Simulation summary

r2SCAN with HSE06 band edges gives Cl on O's site in Li2(OH)I in Pnma (in the growth that favours it most) a formation energy at the VBM for charge state +1 of 0.33 eV, a formation energy at the VBM for charge state 0 of 3.42 eV and a formation energy at the VBM for charge state -1 of 6.13 eV.

r2SCAN meta-GGA gives LaCu13(111) in Fm-3c, No. 226 (terminated by 3 Cu, with Cu beneath and, on the other side, terminated by 3 Cu, with La beneath) a surface energy averaged over both terminations of 1.59 J m⁻² and a mean surface stress (fxx + fyy)/2 (tension positive) of 1.2 N/m.

r2SCAN on a learned potential's paths predicts that copper diffusion via vacancies in D03 Cu3Al (path: the easiest) has an activation energy for migration of 0.54 eV.

r2SCAN meta-GGA gives BeCN2(310) in I-42d, No. 122 (Be-terminated, with N beneath) an outward relaxation of surface Be atoms relative to the slab center of -0.71 Å.

r2SCAN meta-GGA gives the (211) surface of Cu3(AsF6)F6 in Im-3m (ending in half a plane of Cu over F) a WF of 8.24 eV.

HSE06 hybrid DFT gives a selenium antisite on the silicon site in Cu2SiSe3 in Cc, No. 9 (remark: further charges may be stable) an acceptor ionization energy (0/-) of 0.54 eV, an Ec − ε(0/-) of 0.86 eV, an ε(-/2-) − Ev of 1.20 eV and an Ec − ε(-/2-) of 0.19 eV.

r2SCAN+rVV10 predicts that HgZnTe2(100) in P-4m2, No. 115 (terminated by half a plane of ZnTe, with HgTe beneath) has a surface energy σ of 0.43 J m⁻².

HSE06 on a learned potential's paths gives copper diffusion via vacancies in wurtzite-stannite Cu2MgSiSe4 (ion charge: 1, path: the easiest) an activation energy for migration of 0.80 eV.

r2SCAN+rVV10 with HSE06 band edges gives V on Sn's site in ZnSnSb2 in I-42d (in the growth that favours it most) (remark: further charges may be stable) a formation energy at the VBM for charge state -1 of 1.50 eV and a formation energy at the VBM for charge state -2 of 2.35 eV.

r2SCAN+rVV10 with HSE06 band edges gives substitutional lead on the bismuth site in AgBi2Se3Cl in P2_1/m, No. 11 (site 2e, (x, y, z) = (0.19, 0.25, 0.93), μ limit with the lowest defect E_form) a formation energy at the VBM for charge state 0 of 0.90 eV and a formation energy at the VBM for charge state -1 of 0.90 eV.

r2SCAN+rVV10 predicts that Ba5Bi2P(001) in C2/c, No. 15 (Ba-terminated, with Ba and BaBi beneath) has a WF of 2.44 eV.

r2SCAN meta-GGA predicts that the (101) surface of Y2BiO2 in I4/mmm (ending in half a plane of Bi over O) has a WF of 3.94 eV.